HSE06 (partly with r2SCAN force constants) + T-matrix and Boltzmann transport run on 3C-GaP, Sb_P defect, with 1 × 10²⁰ cm⁻³ of charge-neutral defects (remark: the same calculation in r2SCAN missed its lab check) finished: lattice thermal conductivity κ_L at 300 K in the mass-only approximation for defect scattering = 48.2 W/mK, κ_lat at 300 K with the defect modeled as a pure force-constant perturbation = 93.1 W/mK
DD-PBE0 on HSE06 geometries run on 4H-SiC, As_Si–O_C center, 4H polytype, charge +2, spin 1/2, on the hexagonal site of C and the quasi-cubic site of Si, about Cs symmetry, nucleus: Si with 4 C at 1.87 to 1.89 Å, 2.98 Å from the atom with the most spin (remark: the isotropic part lacks core polarization) finished: isotropic ²⁹Si hyperfine parameter A_iso = -20.7 MHz, silicon-29 dipolar hyperfine coupling constant (A∥ − A_iso)/2 = -3.21 MHz
rev-vdW-DF2//r2SCAN+rVV10 run on Si(111):H (1 H per top Si), etch step (*Si)3Si• + NF3(g) → (*Si)3SiF + NF2(g) (the dangling bond taking F from NF3), periodic slab with a lateral area of 1.15 nm² (remark: r2SCAN+rVV10 missed its lab check on barriers; semilocal DFT tends to lower or remove radicals' barriers) finished: activation barrier relative to the adsorbed reactants = 0.04 eV, ΔE_TS vs. isolated reactants = -0.11 eV, E(TS) − E(adsorbed products) = 3.04 eV, overall reaction barrier, taken as the greatest climb from any state to a later one on the energy profile including desorption = 0.12 eV
DFT (r2SCAN) run on TaSi2 (space group P6222), Pt on Ta's site at the stacking fault on (0001), with a shift of 1/6[2-1-10] finished: QTAIM charge of Pt in the site adjacent to the fault plane = -1.04 e, distance between platinum and its closest atom, for Pt on the site nearest the fault plane = 2.562 Å, Q_Bader(Pt), far from the fault = -1.04 e, d_NN(Pt) far from the fault = 2.612 Å, relaxation volume far from the fault = -1.3 Å³
PBEsol on r2SCAN geometries run on single interstitial Ru atom in a-GeSe2, q = +1, midgap Fermi level, mean over the most stable site in each supercell (remark: not checked against measurements; a learned potential made the glass; the guest binds to a flaw of the glass in some cells; an electronic state is unsure) finished: solution energy with respect to elemental bulk Ru = 0.06 eV, solution energy relative to a free Ru atom = -7.71 eV
ωB97M-V//ωB97X-D3(BJ) run on PO⁻(g) → P⁻(g) + O(g) (remark: not checked against measurements) finished: ΔE of dissociation at 0 K = 6.50 eV
TASK run on missing O atom with N added, near the boundary of amorphous Al2O3 on amorphous InGaZnO4, 1.2 Å into the a-Al2O3 from interface 1 (remark: one site in one model; the glass itself may hold the carrier; includes a wider rearrangement of the stack; the same calculation in HSE06 missed its lab check) finished: (+2/0) charge transition level above the VBM of amorphous InGaZnO4 = 0.95 eV
DFT (r2SCAN) run on Ca2Rh5B4 (space group Fmmm, orthorhombic), structure optimized with r2SCAN, axes chosen so that c > b > a finished: specific Sharvin conductance, (001) plane = 0.426 ×10¹⁵ S/m², specific Sharvin conductance, (100) plane = 0.414 ×10¹⁵ S/m², specific Sharvin conductance, (010) plane = 0.376 ×10¹⁵ S/m², specific Sharvin conductance, (110) plane = 0.413 ×10¹⁵ S/m², specific Sharvin conductance, (101) plane = 0.418 ×10¹⁵ S/m², specific Sharvin conductance, (011) plane = 0.422 ×10¹⁵ S/m²
PBEsol on HSE06 geometries run on wurtzite GaN (space group P63mc, hexagonal), Fe_i defect, charge +3, spin 5/2, about C3v symmetry, nucleus: Ga with 4 N at 1.93 to 2.05 Å, 3.99 Å from the atom with the most spin, mean of 3 alike (remark: the isotropic part lacks core polarization) finished: ⁶⁹Ga isotropic hyperfine coupling = 15.7 MHz, dipolar hyperfine coupling T(⁶⁹Ga) (A∥ = A_iso + 2T) = 2.15 MHz
ωB97M-V//ωB97X-D3(BJ) run on loss of Br⁻ from SeOBr on gas-phase electron attachment to leave neutral SeO (remark: not checked against measurements) finished: thermochemical threshold at 0 K = -1.53 eV
optB88-vdW//r2SCAN+rVV10 run on amorphous SiO2 with 4.1 OH/nm², reaction Ru(chd)(CO)3 → Ru(chd)(CO)2* + CO (Ru(chd)(CO)3 = tricarbonyl(1,3-cyclohexadiene)ruthenium) at a full inhibitor layer of trimethoxy(propyl)silane (bound by Si(nPr)(OMe)3 + H* → SiC5H13O2* + CH4O; 2.8 per nm²), less one molecule per cell,, lateral cell area: 1.45 nm² (remark: not checked against measurements; one patch of a glass that a learned potential made; the separated products may be too high; the slab has a lower form) finished: ΔE, separated reactants → separated products = 0.57 eV
DFT (r2SCAN) run on Mo3Al (space group Pm-3n, cubic), Si_Al defect (remark: not checked against measurements) finished: relative formation energy of Si (most stable site = 0) under extreme Mo-rich conditions, at which a native defect forms at no energy cost = 0.00 eV, relative formation energy of Si (most stable site = 0) under extreme Al-rich conditions, at which a native defect forms at no energy cost = 0.00 eV, formation energy relative to the most stable Si site, at the midpoint of the chemical potential range = 0.00 eV